{"compound": "GdBiO3", "space_group": "R-3", "method": "r2SCAN", "density [g/cm³]": 8.66, "energy above competing phases [meV/atom]": 81, "cohesive energy [eV/atom]": 5.42}
{"compound": "Zr3Si2O4", "space_group": "I4/mmm", "method": "PBE", "density [g/cm³]": 5.25, "energy above competing phases [meV/atom]": 194, "cohesive energy [eV/atom]": 6.77, "states at Fermi level [per eV per atom]": 0.38}
{"compound": "ScMoTcRu", "space_group": "F-43m", "method": "r2SCAN", "density [g/cm³]": 9.15, "energy above competing phases [meV/atom]": 34, "cohesive energy [eV/atom]": 5.84, "states at Fermi level [per eV per atom]": 0.27}
{"compound": "Co2Cr3O12", "space_group": "C222", "method": "r2SCAN+U", "density [g/cm³]": 3.04, "energy above competing phases [meV/atom]": 167}
{"compound": "Ti3Nb2WAl2", "space_group": "R3m", "method": "r2SCAN", "density [g/cm³]": 7.11, "energy above competing phases [meV/atom]": 72, "cohesive energy [eV/atom]": 5.49, "states at Fermi level [per eV per atom]": 0.85}
{"compound": "PbZr2O6", "space_group": "P21/c", "method": "r2SCAN", "density [g/cm³]": 7.08, "cohesive energy [eV/atom]": 6.24}
{"compound": "tricobalt tetraoxide (Co3O4)", "space_group": "P6_3mc", "method": "r2SCAN", "density [g/cm³]": 6.18, "energy above competing phases [meV/atom]": 117, "cohesive energy [eV/atom]": 4.90, "experimental value": "Co3O4 (Fd-3m): density 6.07 g/cm³ (288 to 298 K), cohesive energy 3162 kJ/mol, or 4.682 eV per atom (standard enthalpy of atomisation at 298 K)"}
{"compound": "La3ThO5N", "space_group": "Pm", "method": "r2SCAN", "density [g/cm³]": 7.54, "cohesive energy [eV/atom]": 7.04}
{"compound": "Li2ZrSb2", "space_group": "P-3m1", "method": "r2SCAN", "density [g/cm³]": 5.02, "energy above competing phases [meV/atom]": 25, "cohesive energy [eV/atom]": 3.50, "states at Fermi level [per eV per atom]": 0.16}
{"compound": "ScTi4C4N", "space_group": "I4/m", "method": "r2SCAN", "density [g/cm³]": 4.77, "energy above competing phases [meV/atom]": 83, "cohesive energy [eV/atom]": 6.94, "states at Fermi level [per eV per atom]": 0.13}
{"compound": "LiLuS2", "space_group": "P-3m1", "method": "r2SCAN+rVV10", "density [g/cm³]": 5.28, "energy above competing phases [meV/atom]": 47, "cohesive energy [eV/atom]": 5.15}
{"compound": "CaFeRhAs2", "space_group": "I-4m2", "method": "r2SCAN", "density [g/cm³]": 6.42, "energy above competing phases [meV/atom]": 69, "cohesive energy [eV/atom]": 4.27, "states at Fermi level [per eV per atom]": 0.69}
{"compound": "MgBe3O4", "space_group": "Pmn2_1", "method": "r2SCAN", "density [g/cm³]": 3.03, "energy above competing phases [meV/atom]": 77, "cohesive energy [eV/atom]": 5.96}
{"compound": "Os3Rh", "space_group": "Pm-3m", "method": "PBE", "density [g/cm³]": 19.69, "energy above competing phases [meV/atom]": 114, "cohesive energy [eV/atom]": 7.63, "states at Fermi level [per eV per atom]": 0.61}
{"compound": "La2NiO3F2", "space_group": "Cccm", "method": "r2SCAN+U", "density [g/cm³]": 6.60, "energy above competing phases [meV/atom]": 108}
{"compound": "YNiI", "space_group": "P-3m1", "method": "r2SCAN+rVV10", "density [g/cm³]": 5.75, "energy above competing phases [meV/atom]": -7, "cohesive energy [eV/atom]": 4.53, "states at Fermi level [per eV per atom]": 0.65}
{"compound": "Ge5Sb2Te5", "space_group": "P3m1", "method": "r2SCAN+D4", "density [g/cm³]": 6.25, "states at Fermi level [per eV per atom]": 0.054}
{"compound": "tetragonal rutile stannic oxide", "method": "PBE", "density [g/cm³]": 6.63, "energy above competing phases [meV/atom]": -450, "cohesive energy [eV/atom]": 4.75, "experimental value": "density 6.95 g/cm³ (cassiterite, single crystal), cohesive energy 4.77 eV per atom (tetragonal, atomization enthalpy at 298 K, thermochemical cycle)"}
{"compound": "Mn2CuBi2", "space_group": "P-6m2", "method": "r2SCAN", "density [g/cm³]": 9.20, "cohesive energy [eV/atom]": 2.84, "states at Fermi level [per eV per atom]": 0.439}
{"compound": "alpha-aluminium oxide", "space_group": "R-3c", "system": "spin-paired calculation", "method": "r2SCAN", "density [g/cm³]": 3.99, "cohesive energy [eV/atom]": 6.45, "experimental value": "Al2O3 (R-3c): density 3.9 g/cm³ (Dupont fibre); Al2O3 (α, R-3c): cohesive energy 3052 kJ/mol (0 K, from formation enthalpies)"}
{"compound": "Co8N", "space_group": "Fm-3m", "method": "r2SCAN", "density [g/cm³]": 8.75, "energy above competing phases [meV/atom]": 86, "cohesive energy [eV/atom]": 4.65, "states at Fermi level [per eV per atom]": 0.77}
{"compound": "MgF2", "space_group": "P-4m2", "method": "PBE", "density [g/cm³]": 1.02, "energy above competing phases [meV/atom]": 151, "cohesive energy [eV/atom]": 4.64, "experimental value": "MgF2 (P42/mnm): cohesive energy 5.082 eV per atom (atomization energy of the solid, per formula unit); MgF2 (sellaite, P42/mnm): density 3.148 g/cm³ (artificial material)"}
{"compound": "RbPaF6", "space_group": "Cmme", "method": "r2SCAN+rVV10", "density [g/cm³]": 4.85, "energy above competing phases [meV/atom]": 84, "cohesive energy [eV/atom]": 5.42}
{"compound": "Cs3Mo3Se4", "space_group": "P6_3/m", "method": "r2SCAN", "density [g/cm³]": 4.37, "energy above competing phases [meV/atom]": 46, "cohesive energy [eV/atom]": 3.86, "states at Fermi level [per eV per atom]": 0.04}